Relaxed structures from a DFT study of interstitial O near the interface of amorphous HfO2 on amorphous InGaZnO4

They can include metastable forms and reference structures, such as a clean host or a free molecule. Learned potentials proposed many of the starting structures, and made any amorphous part.

A periodic cell (Ga20Hf40In20O161Zn20), relaxed in r2SCAN:
261
Lattice="11 0 0 0 11 0 0 0 26.3517" pbc="T T T"
O 7.885 1.051 0.055
O 6.056 8.396 0.106
In 1.718 9.312 0.239
O 4.372 5.709 0.439
O 5.18 0.087 0.47
Ga 0.865 4.334 0.711
O 3.438 8.269 0.67
In 9.551 2.147 0.906
O 10.377 5.598 0.889
Zn 5.232 2.028 0.999
O 0.202 7.965 1.119
O 7.632 9.787 1.53
Zn 6.977 7.499 1.599
O 7.18 5.426 1.691
In 4.839 9.57 1.826
In 1.883 1.042 1.911
In 9.693 9.553 1.87
O 0.739 10.297 1.854
O 0.733 2.832 1.974
O 1.841 5.357 1.984
Zn 7.265 0.604 2.068
O 3.653 2.159 2.199
Ga 8.993 5.519 2.243
In 3.639 6.602 2.212
O 8.784 7.463 2.313
O 6.617 2.425 2.36
Ga 0.651 6.766 2.467
O 9.223 3.668 2.644
O 9.25 0.867 2.668
O 5.36 7.753 2.788
O 3.197 10.451 2.837
Zn 2.956 3.78 2.904
Zn 6.199 4.214 2.921
O 1.985 7.827 3.12
O 5.848 10.863 3.405
O 4.509 4.892 3.471
O 10.461 5.937 3.643
Ga 1.609 9.614 3.582
Zn 4.234 0.943 3.717
In 0.103 3.847 3.788
Zn 8.151 2.456 3.856
O 10.336 9.3 3.935
O 1.216 0.64 4.098
O 7.671 6 4.529
In 9.134 7.608 4.537
In 10.191 0.385 4.615
O 1.992 4.013 4.586
In 5.79 7.207 4.764
Ga 6.841 10.394 4.854
O 6.772 3.293 5.023
O 3.67 6.839 4.958
O 7.301 8.667 4.988
O 10.188 2.672 5.214
O 8.175 0.688 5.253
O 3.744 1.749 5.39
O 2.061 9.447 5.431
In 3.653 4.825 5.552
Ga 7.273 4.828 5.894
In 2.018 0.647 6.087
Zn 5.432 2.18 6.071
Ga 3.004 8.037 6.138
O 5.974 0.106 6.337
O 5.651 5.629 6.326
O 9.919 7.537 6.495
O 10.968 10.757 6.521
O 4.773 8.486 6.709
Zn 0.381 8.817 6.819
Ga 10.622 3.114 6.958
Ga 7.725 0.981 7.113
O 8.331 4.923 7.405
O 1.832 7.478 7.429
O 0.04 4.82 7.506
Ga 4.877 10.153 7.481
O 0.993 1.972 7.599
O 3.273 4.498 7.564
O 6.465 2.273 7.704
Ga 9.72 6.167 7.666
Zn 5.62 7.003 7.73
O 3.128 10.716 7.68
O 9.188 2.194 7.77
Zn 1.741 5.637 8.082
O 8.453 10.611 8.118
In 10.389 0.444 8.452
O 7.243 7.309 8.715
In 7.805 3.487 8.932
O 0.545 9.588 8.907
Zn 2.067 2.333 9.123
O 5.739 10.437 9.051
Ga 4.219 4.561 9.239
O 4.527 6.469 9.219
Ga 2.35 10.026 9.239
O 10.164 6.8 9.397
In 7.557 9.227 9.357
Zn 5.503 1.406 9.455
O 3.959 2.709 9.556
O 6.106 4.513 9.998
O 3.602 8.93 9.984
O 2.44 5.358 10.064
O 2.196 0.544 10.211
Ga 10.856 8.449 10.219
O 7.175 1.974 10.283
O 10.051 1.004 10.422
Ga 3.167 7.135 10.465
O 8.98 4.033 10.62
In 6.345 6.618 10.58
Ga 9.599 5.764 10.835
O 9.222 9.15 10.804
O 1.322 2.781 10.926
O 1.396 7.75 10.998
O 6.392 8.76 11.095
Ga 4.864 9.855 11.105
O 5.042 0.675 11.321
In 8.29 0.642 11.392
Zn 0.675 0.73 11.454
In 3.397 1.863 11.575
Ga 1.7 4.442 11.601
Zn 6.799 3.387 11.68
O 8.17 6.498 11.708
O 4.522 6.739 11.843
O 0.005 5.229 11.899
O 3.452 3.923 12.177
O 0.603 9.907 12.268
In 9.901 3.214 12.425
In 8.605 8.58 12.85
O 4.138 9.388 12.769
O 7.965 2.22 12.872
Ga 4.431 5.249 12.881
Ga 1.199 8.254 12.857
O 7.655 10.57 13.01
O 6.152 4.53 13.127
O 10.825 1.506 13.183
O 10.48 7.518 13.321
O 2.679 1.046 13.355
O 2.069 6.653 13.432
Zn 5.491 8.276 13.438
O 1.146 3.925 13.582
Zn 7.735 5.783 13.663
O 7.147 7.609 13.907
Zn 10.888 10.581 13.867
O 9.403 4.596 13.968
Hf 0.214 5.74 14.12
Zn 3.293 10.33 14.175
Hf 7.302 0.984 14.528
Hf 1.46 2.175 14.458
O 4.261 5.542 14.72
O 1.821 8.856 14.723
O 9.491 9.612 14.804
O 5.614 2.255 15.014
Hf 2.988 7.147 15.268
O 4.684 8.252 15.313
Hf 5.646 4.234 15.378
O 8.865 10.825 15.355
O 0.693 0.33 15.521
O 7.348 5.142 15.624
O 8.441 2.257 15.677
O 6.046 10.839 15.726
O 1.633 5.666 15.811
O 2.89 2.652 15.853
O 0.085 2.788 15.917
O 10.179 5.994 15.909
O 3.321 10.745 16.076
Hf 9.182 4.24 16.159
Hf 10.007 1.154 16.538
Hf 4.515 1.256 16.519
Hf 1.273 9.698 16.73
Hf 5.832 9.029 16.768
O 7.493 8.003 16.931
O 2.392 7.847 17.137
O 10.807 8.212 17.189
O 5.386 4.259 17.321
Hf 0.592 6.376 17.447
Hf 1.764 3.334 17.493
O 10.881 4.316 17.647
O 10.452 10.575 17.755
O 8.299 4.597 17.93
O 5.073 7.388 17.895
O 5.844 1.458 18.03
Hf 6.736 6.091 18.142
Hf 9.022 8.716 18.128
O 9.34 1.958 18.261
O 3.463 2.263 18.27
O 2.215 10.232 18.358
O 5.084 9.906 18.516
O 7.939 10.373 18.533
O 1.019 1.937 18.634
O 2.107 5.125 18.557
Hf 3.534 8.479 19.007
Hf 5.212 3.2 19.147
O 8.11 7.158 19.205
Hf 9.811 3.758 19.289
O 10.573 6.101 19.325
Hf 9.666 0.383 19.616
Hf 6.302 0.231 19.737
Hf 2.553 0.817 19.68
O 5.829 5.277 19.691
O 1.658 7.747 19.693
O 9.971 8.968 19.952
O 6.837 2.486 20.157
O 4.554 1.252 20.37
Hf 1.371 5.746 20.379
O 8.616 4.75 20.528
O 0.508 0.153 20.601
O 2.993 9.907 20.61
O 9.688 2.17 20.729
O 0.412 4.007 20.711
O 4.258 7.575 20.651
O 4.157 3.812 20.786
O 8.106 0.145 20.899
Hf 9.246 6.652 20.918
Hf 0.785 9.106 21.033
O 2.259 1.978 21.373
O 5.98 9.906 21.436
Hf 4.664 5.704 21.586
Hf 7.516 3.523 21.735
O 0.148 7.009 21.748
Hf 0.365 2.211 21.86
O 7.904 7.811 21.855
O 2.538 5.915 21.988
Hf 4.113 2.315 22.317
O 6.504 5.192 22.279
Hf 4.177 9.209 22.252
Hf 7.897 9.762 22.383
O 2.073 8.673 22.597
O 10.069 9.536 22.562
O 4.025 0.208 22.837
O 6.148 2.405 22.874
O 8.945 5.621 22.854
O 5.082 7.372 23.087
O 8.71 2.871 23.239
O 4.142 4.273 23.209
O 0.603 0.795 23.444
O 0.394 3.376 23.508
Hf 1.524 6.951 23.453
Hf 7.237 6.714 23.56
O 8.508 0.104 24.002
O 7.245 8.755 24.107
O 3.248 2.101 24.288
Hf 9.684 4.402 24.334
Hf 10.391 10.401 24.368
O 3.956 9.254 24.506
O 6.114 0.298 24.571
Hf 7.309 1.98 24.573
O 0.085 6.005 24.595
O 2.946 6.33 24.701
Hf 4.116 0.229 24.869
O 5.882 5.827 24.885
O 0.607 8.614 24.883
Hf 1.191 2.05 24.994
Hf 3.995 4.341 25.176
O 8.477 6.35 25.255
Hf 4.575 7.41 25.322
O 8.219 3.607 25.584
O 5.557 3.057 25.728
Hf 7.268 10.014 25.787
O 10.788 0.793 25.913
O 10.729 3.334 25.918
Hf 10.147 7.262 25.864
O 9.293 9.241 25.899
O 2.249 3.679 26.001
O 2.374 0.375 26.113
Zn 6.843 4.82 26.248

A periodic cell (Ga20Hf40In20O161Zn20), relaxed in r2SCAN:
261
Lattice="11 0 0 0 11 0 0 0 26.3517" pbc="T T T"
O 7.852 1.043 0.056
O 6.045 8.399 0.109
In 1.722 9.317 0.235
O 4.38 5.71 0.439
O 5.171 0.086 0.459
Ga 0.878 4.345 0.72
O 3.434 8.269 0.674
In 9.505 2.181 0.876
O 10.383 5.608 0.904
Zn 5.232 2.024 0.99
O 0.208 7.974 1.122
O 7.623 9.78 1.536
Zn 6.982 7.518 1.602
O 7.182 5.44 1.699
In 4.838 9.571 1.819
O 0.744 10.305 1.85
In 1.882 1.051 1.907
In 9.695 9.578 1.858
O 0.771 2.86 1.994
O 1.847 5.376 1.989
Zn 7.263 0.602 2.065
O 3.662 2.16 2.196
Ga 8.994 5.525 2.249
In 3.642 6.606 2.21
O 6.625 2.433 2.344
O 8.791 7.469 2.311
Ga 0.652 6.777 2.472
O 9.254 0.873 2.639
O 9.227 3.674 2.646
O 5.361 7.757 2.79
O 3.202 10.453 2.833
Zn 2.946 3.778 2.9
Zn 6.182 4.216 2.889
O 1.983 7.835 3.136
O 5.846 10.87 3.398
O 4.505 4.888 3.467
Ga 1.615 9.625 3.578
Zn 4.23 0.947 3.712
O 10.463 5.944 3.651
Zn 8.142 2.459 3.837
In 0.105 3.858 3.792
O 10.333 9.312 3.927
O 1.23 0.633 4.095
O 7.675 6.002 4.532
In 9.13 7.622 4.522
In 10.196 0.398 4.591
O 1.995 4.007 4.593
In 5.796 7.196 4.758
Ga 6.839 10.394 4.843
O 6.776 3.279 5.026
O 3.68 6.83 4.954
O 7.296 8.667 4.99
O 8.172 0.694 5.223
O 10.202 2.649 5.198
O 3.745 1.745 5.392
O 2.07 9.447 5.439
In 3.651 4.815 5.556
Ga 7.273 4.819 5.885
In 2.028 0.638 6.09
Zn 5.436 2.173 6.065
Ga 3.005 8.022 6.13
O 5.978 0.101 6.331
O 5.648 5.609 6.32
O 9.925 7.538 6.477
O 10.969 10.763 6.494
O 4.765 8.479 6.717
Zn 0.398 8.819 6.768
Ga 10.642 3.072 6.94
Ga 7.745 0.991 7.08
O 0.084 4.784 7.427
O 8.351 4.902 7.385
O 1.828 7.449 7.405
Ga 4.883 10.151 7.476
O 1.008 1.942 7.606
O 3.285 4.511 7.581
Ga 9.77 6.114 7.583
O 6.473 2.262 7.701
Zn 5.571 6.972 7.725
O 3.15 10.742 7.709
O 9.201 2.18 7.762
Zn 1.748 5.628 8.099
O 8.469 10.605 8.056
In 10.409 0.407 8.44
O 7.221 7.272 8.672
O 0.604 9.549 8.829
In 7.814 3.476 8.919
O 5.761 10.419 9.047
Zn 2.026 2.295 9.164
In 7.585 9.195 9.247
Ga 4.212 4.541 9.258
O 4.529 6.447 9.257
O 10.277 6.683 9.326
Ga 2.383 10.008 9.254
Zn 5.516 1.411 9.434
O 3.941 2.685 9.54
O 6.112 4.48 10.003
O 3.656 8.912 9.983
O 2.41 5.414 10.111
Ga 10.915 8.342 10.064
O 2.148 0.473 10.29
O 7.198 1.962 10.275
O 10.107 0.936 10.408
In 6.351 6.6 10.545
Ga 3.175 7.151 10.537
O 9.027 3.975 10.589
O 9.292 9.042 10.594
Ga 9.644 5.699 10.774
O 1.356 2.775 10.944
O 1.412 7.923 11.072
O 6.513 8.775 11.071
Ga 4.955 9.858 11.061
O 5.069 0.689 11.291
In 8.33 0.655 11.37
Zn 0.649 0.589 11.568
In 3.393 1.846 11.562
Ga 1.719 4.428 11.641
O 8.198 6.442 11.612
Zn 6.79 3.343 11.69
O 0.005 5.216 11.906
O 4.564 6.748 11.876
O 3.509 3.921 12.139
In 9.89 3.242 12.448
In 8.616 8.454 12.549
O 0.251 9.938 12.577
O 4.29 9.431 12.747
O 7.95 2.176 12.894
Ga 4.501 5.218 12.868
Ga 1.066 8.323 12.956
O 8.085 10.506 13.033
O 6.222 4.526 13.135
O 10.784 1.549 13.184
O 2.653 1.01 13.313
O 2.012 6.664 13.432
O 10.408 7.466 13.352
Zn 5.557 8.259 13.456
O 1.175 3.913 13.577
Zn 7.783 5.796 13.703
O 7.248 7.627 13.832
O 9.404 4.613 14.002
Zn 10.267 10.717 13.98
Hf 0.234 5.72 14.141
Zn 3.336 10.332 14.104
Hf 1.431 2.119 14.446
Hf 7.432 0.997 14.628
O 1.953 8.87 14.649
O 4.287 5.5 14.698
O 5.661 2.263 15.066
Hf 3.018 7.107 15.225
O 4.728 8.196 15.283
Hf 5.7 4.239 15.397
O 8.968 10.935 15.404
O 0.682 0.347 15.517
O 8.427 2.388 15.739
O 7.361 5.226 15.677
O 6.083 10.844 15.718
O 2.886 2.578 15.836
O 1.697 5.599 15.815
O 0.102 2.805 15.912
O 10.254 6.022 15.964
O 3.359 10.705 16.04
Hf 9.197 4.281 16.209
O 10.533 8.671 16.238
Hf 4.537 1.259 16.519
Hf 10.013 1.175 16.61
Hf 1.399 9.752 16.601
Hf 5.792 9.051 16.758
O 7.476 8.09 16.899
O 2.41 7.828 17.069
O 5.378 4.276 17.325
Hf 1.767 3.29 17.463
Hf 0.698 6.292 17.474
O 10.946 8.237 17.599
O 10.9 4.297 17.666
O 5.063 7.408 17.902
O 10.383 10.634 17.886
O 5.837 1.478 18.036
O 8.308 4.645 17.964
Hf 6.726 6.115 18.141
Hf 8.977 8.823 18.094
O 9.31 2.029 18.318
O 3.458 2.268 18.267
O 2.232 10.235 18.335
O 5.061 9.932 18.515
O 1.012 1.888 18.582
O 2.115 5.102 18.562
O 7.896 10.419 18.602
Hf 3.519 8.49 19.003
Hf 5.195 3.222 19.151
O 8.1 7.205 19.155
Hf 9.808 3.829 19.332
O 10.588 6.053 19.34
Hf 9.614 0.469 19.657
Hf 2.532 0.808 19.665
O 5.82 5.294 19.688
O 1.653 7.724 19.666
Hf 6.269 0.251 19.771
O 9.918 8.859 20.007
O 6.813 2.508 20.163
O 4.528 1.27 20.372
Hf 1.378 5.736 20.413
O 0.454 0.162 20.618
O 8.599 4.818 20.554
O 2.96 9.909 20.605
O 0.447 3.989 20.72
O 4.245 7.592 20.654
O 9.644 2.247 20.792
O 4.128 3.835 20.782
Hf 9.244 6.748 20.877
O 8.069 0.189 20.955
Hf 0.753 9.101 21.017
O 2.243 1.968 21.367
O 5.952 9.912 21.441
Hf 4.663 5.718 21.592
Hf 7.526 3.531 21.734
O 0.156 7.005 21.748
Hf 0.36 2.213 21.88
O 7.855 7.819 21.85
O 2.543 5.936 22.012
Hf 4.151 9.211 22.25
Hf 4.097 2.326 22.311
O 6.498 5.191 22.285
Hf 7.875 9.77 22.398
O 2.043 8.69 22.589
O 10.046 9.53 22.575
O 4.004 0.211 22.831
O 6.134 2.411 22.864
O 8.951 5.656 22.881
O 5.067 7.378 23.091
O 4.135 4.28 23.21
O 8.673 2.902 23.282
O 0.596 0.799 23.458
O 0.379 3.383 23.519
Hf 1.513 6.972 23.468
Hf 7.243 6.711 23.555
O 8.496 0.104 24.017
O 7.246 8.747 24.121
O 3.236 2.107 24.282
Hf 9.674 4.419 24.352
Hf 10.379 10.409 24.374
O 3.932 9.256 24.507
O 6.101 0.292 24.553
Hf 7.268 1.996 24.585
O 0.081 6.018 24.611
O 2.937 6.34 24.713
Hf 4.102 0.234 24.858
O 5.879 5.826 24.88
O 0.6 8.622 24.888
Hf 1.184 2.059 25.006
Hf 3.999 4.347 25.177
O 8.468 6.331 25.288
Hf 4.572 7.414 25.316
O 8.235 3.589 25.646
O 5.558 3.044 25.708
Hf 7.256 10.02 25.786
O 10.766 0.812 25.92
O 10.742 3.353 25.931
Hf 10.14 7.268 25.88
O 9.288 9.246 25.912
O 2.259 3.682 26.009
O 2.363 0.386 26.111
Zn 6.878 4.864 26.24

A periodic cell (Ga20Hf40In20O161Zn20), relaxed in r2SCAN:
261
Lattice="11 0 0 0 11 0 0 0 26.3517" pbc="T T T"
O 7.843 1.045 0.063
O 6.029 8.402 0.114
In 1.709 9.317 0.229
O 4.361 5.713 0.444
O 5.159 0.091 0.463
Ga 0.859 4.342 0.722
O 3.419 8.27 0.677
In 9.501 2.176 0.883
O 10.367 5.604 0.902
Zn 5.22 2.027 0.999
O 0.2 7.97 1.121
O 7.611 9.78 1.54
Zn 6.97 7.52 1.606
O 7.168 5.442 1.702
In 4.825 9.571 1.819
O 0.732 10.303 1.847
In 1.871 1.05 1.902
In 9.684 9.575 1.859
O 0.745 2.851 1.99
O 1.833 5.369 1.993
Zn 7.252 0.603 2.066
O 3.646 2.16 2.198
In 3.628 6.605 2.219
Ga 8.981 5.524 2.252
O 8.781 7.469 2.308
O 6.611 2.431 2.352
Ga 0.64 6.775 2.471
O 9.244 0.871 2.644
O 9.213 3.673 2.649
O 5.348 7.758 2.795
O 3.191 10.453 2.833
Zn 2.936 3.779 2.902
Zn 6.178 4.216 2.899
O 1.973 7.83 3.136
O 5.835 10.869 3.397
O 4.496 4.882 3.468
O 10.452 5.942 3.65
Ga 1.603 9.621 3.575
Zn 4.22 0.946 3.714
Zn 8.134 2.456 3.841
In 0.096 3.857 3.792
O 10.328 9.31 3.925
O 1.222 0.631 4.093
O 7.667 6.001 4.53
In 9.123 7.62 4.521
In 10.191 0.396 4.593
O 1.985 4.003 4.595
In 5.786 7.196 4.763
Ga 6.833 10.392 4.837
O 6.771 3.28 5.028
O 3.667 6.817 4.952
O 7.292 8.666 4.986
O 8.169 0.688 5.226
O 10.2 2.647 5.201
O 3.742 1.748 5.395
O 2.058 9.438 5.435
In 3.65 4.802 5.556
Ga 7.271 4.819 5.887
In 2.022 0.635 6.084
Zn 5.435 2.167 6.07
Ga 2.996 8.015 6.123
O 5.973 0.099 6.324
O 5.645 5.608 6.32
O 9.925 7.535 6.472
O 10.963 10.761 6.497
O 4.763 8.469 6.701
Zn 0.392 8.818 6.772
Ga 10.645 3.074 6.943
Ga 7.747 0.98 7.083
O 0.083 4.787 7.432
O 8.353 4.9 7.382
O 1.831 7.452 7.415
Ga 4.879 10.141 7.462
O 1.01 1.939 7.608
O 3.287 4.489 7.581
Ga 9.767 6.118 7.585
O 6.482 2.254 7.702
Zn 5.574 6.972 7.727
O 3.142 10.724 7.69
O 9.206 2.174 7.759
Zn 1.755 5.622 8.091
O 8.468 10.602 8.076
In 10.407 0.415 8.444
O 7.224 7.275 8.675
O 0.587 9.557 8.844
In 7.823 3.468 8.922
O 5.756 10.406 9.029
Zn 2.074 2.275 9.14
Ga 2.378 9.988 9.236
Ga 4.231 4.521 9.255
O 4.539 6.424 9.253
O 10.269 6.708 9.321
In 7.574 9.194 9.269
Zn 5.542 1.382 9.428
O 3.974 2.661 9.528
O 3.654 8.887 9.947
O 6.131 4.466 10.005
O 2.412 5.396 10.092
Ga 10.895 8.358 10.089
O 2.201 0.461 10.274
O 7.216 1.943 10.282
O 10.108 0.95 10.418
O 9.082 3.969 10.544
In 6.364 6.586 10.548
Ga 3.167 7.136 10.512
O 9.277 9.066 10.648
Ga 9.67 5.695 10.761
O 1.384 2.743 10.931
O 1.406 7.896 11.059
O 6.475 8.764 11.073
Ga 4.912 9.835 11.072
O 5.107 0.654 11.294
In 8.333 0.605 11.372
Zn 0.686 0.642 11.52
In 3.437 1.812 11.562
Ga 1.744 4.402 11.614
O 8.223 6.432 11.596
Zn 6.784 3.296 11.699
O 0.033 5.207 11.892
O 4.55 6.731 11.86
O 3.554 3.901 12.073
In 9.909 3.217 12.404
In 8.589 8.449 12.619
O 0.398 9.983 12.553
O 4.159 9.391 12.721
O 8.028 2.17 12.871
Ga 4.494 5.205 12.858
Ga 1.098 8.333 12.948
O 6.208 4.491 13.123
O 8.074 10.495 13.058
O 10.92 1.599 13.186
O 10.423 7.5 13.345
O 2.793 1.022 13.379
Zn 5.449 8.189 13.377
O 2.018 6.722 13.467
O 1.298 3.971 13.553
Zn 7.785 5.757 13.639
O 7.136 7.547 13.739
O 9.426 4.603 13.953
Zn 10.529 10.757 14.007
Hf 0.244 5.716 14.111
Zn 3.293 10.288 14.174
Hf 1.552 2.183 14.428
Hf 7.605 0.98 14.643
O 4.258 5.501 14.678
O 1.855 8.881 14.791
O 5.791 2.283 15.08
O 4.657 8.191 15.221
Hf 2.972 7.097 15.279
O 9.224 0.019 15.35
Hf 5.69 4.258 15.373
O 0.873 0.35 15.59
O 7.351 5.235 15.627
O 8.586 2.409 15.75
O 3.014 2.665 15.823
O 6.363 10.853 15.77
O 0.269 2.855 15.887
O 1.682 5.585 15.861
O 10.256 6.027 15.89
O 3.791 10.634 16.081
Hf 9.163 4.34 16.188
O 8.494 8.255 16.188
Hf 4.617 1.384 16.526
Hf 10.19 1.26 16.641
Hf 5.502 9.269 16.676
Hf 1.214 9.656 16.764
O 7.204 8.083 16.868
O 2.397 7.83 17.147
O 5.388 4.3 17.321
O 10.849 8.232 17.265
Hf 1.793 3.385 17.426
Hf 0.601 6.38 17.468
O 10.849 4.308 17.654
O 10.438 10.595 17.83
O 8.26 4.652 17.945
O 5.034 7.47 17.893
O 5.869 1.51 18.059
Hf 6.629 6.122 18.137
Hf 8.96 8.777 18.097
O 9.322 1.993 18.327
O 3.475 2.322 18.263
O 2.262 10.252 18.297
O 1.032 1.886 18.448
O 2.087 5.144 18.575
O 5.027 9.96 18.585
O 7.913 10.428 18.623
Hf 3.499 8.488 19.042
O 8.058 7.2 19.119
Hf 5.195 3.244 19.181
Hf 9.76 3.82 19.308
O 10.554 6.091 19.321
Hf 9.585 0.437 19.646
Hf 2.532 0.837 19.637
O 5.756 5.328 19.698
O 1.633 7.758 19.709
Hf 6.268 0.244 19.781
O 9.953 8.861 19.988
O 6.814 2.546 20.191
O 4.527 1.292 20.37
Hf 1.34 5.75 20.398
O 8.571 4.831 20.535
O 0.452 0.182 20.574
O 2.932 9.941 20.611
O 0.407 3.993 20.687
O 4.226 7.606 20.688
O 9.626 2.234 20.784
O 4.116 3.841 20.801
Hf 9.221 6.753 20.86
O 8.059 0.195 20.974
Hf 0.738 9.128 21.038
O 2.227 1.984 21.338
O 5.94 9.92 21.46
Hf 4.625 5.725 21.614
Hf 7.529 3.559 21.764
O 0.115 7 21.761
Hf 0.339 2.22 21.863
O 7.853 7.826 21.854
O 2.507 5.926 22.005
Hf 4.083 2.333 22.313
O 6.466 5.207 22.284
Hf 4.127 9.225 22.264
Hf 7.855 9.777 22.412
O 2.036 8.684 22.602
O 10.037 9.548 22.567
O 3.99 0.225 22.835
O 6.119 2.431 22.879
O 8.908 5.614 22.874
O 5.048 7.389 23.11
O 4.111 4.289 23.221
O 8.671 2.882 23.296
O 0.581 0.802 23.444
O 0.366 3.388 23.509
Hf 1.489 6.963 23.463
Hf 7.222 6.712 23.559
O 8.482 0.097 24.029
O 7.232 8.745 24.129
O 3.217 2.112 24.282
Hf 9.656 4.416 24.358
Hf 10.368 10.412 24.375
O 3.917 9.269 24.516
O 6.09 0.292 24.556
Hf 7.255 1.997 24.592
O 0.058 6.016 24.61
O 2.917 6.344 24.715
Hf 4.091 0.245 24.866
O 5.863 5.829 24.887
O 0.579 8.622 24.887
Hf 1.168 2.063 24.993
Hf 3.981 4.349 25.187
O 8.454 6.337 25.281
Hf 4.552 7.418 25.32
O 8.213 3.595 25.649
O 5.537 3.045 25.716
Hf 7.245 10.02 25.791
O 10.757 0.811 25.913
O 10.726 3.349 25.928
Hf 10.124 7.269 25.882
O 9.276 9.248 25.917
O 2.24 3.682 26.01
O 2.35 0.388 26.111
Zn 6.856 4.863 26.247
